{"formula": "alpha-quartz SiO2", "sg": "P3221", "case": "interstitial Li, in its lowest form at each charge", "xc": "DFT-HSE06", "remark": "not checked against measurements", "charge-state +1 relaxation volume, Fermi level pinned to the valence band edge [Å³]": 4.0, "relaxation volume ΔV_rel of the +1 charge state, Fermi energy at the conduction band edge [Å³]": 20.9, "biaxial strain coefficient of the formation energy ((001) plane, tensile strain positive) in charge state +1, Fermi energy at the valence-band maximum [meV/%]": -23, "strain derivative of the defect formation energy for uniaxial stress along [100] (tensile strain positive), charge state +1, E_F at the VBM, minimum over defect orientations [meV/%]": -18, "max. dE_f/dε over orientations (uniaxial stress ∥ [100], tensile ε > 0, q = +1, E_F = E_VBM) [meV/%]": -8}
{"formula": "4H-silicon carbide", "case": "Co interstitial (Co_i), at the lowest point of the migration energy curve", "xc": "DFT-PBEsol", "remark": "not checked against measurements", "relaxation volume in charge state 0 [Å³]": 8.3}
{"formula": "baddeleyite-type hafnium oxide", "case": "N dopant on an O site (N_O), ground-state structure at each charge state q", "xc": "DFT-HSE06", "remark": "not checked against measurements", "charge-state +2 relaxation volume, Fermi level pinned to the valence band edge [Å³]": 3.2, "relaxation volume ΔV_rel of the +2 charge state, Fermi energy at the conduction band edge [Å³]": 3.4}
{"formula": "diamond cubic silicon", "case": "N–N complex (N_i–N_i), ground-state structure at each charge state q", "xc": "DFT-HSE06", "relaxation volume in charge state 0 [Å³]": 13.5, "lowest (most negative or least positive) strain derivative of the formation energy among defect orientations, (001) biaxial tension, q = 0 [meV/%]": -204, "(dE_f/dε_∥)_max over orientations, (001) biaxial strain, tension positive, q = 0 [meV/%]": 97, "strain derivative of the defect formation energy for uniaxial stress along [110] (tensile strain positive), charge state 0, minimum over defect orientations [meV/%]": -156, "strain sensitivity of the defect formation energy under [110] uniaxial tensile stress, signed maximum over orientations (q = 0) [meV/%]": 83}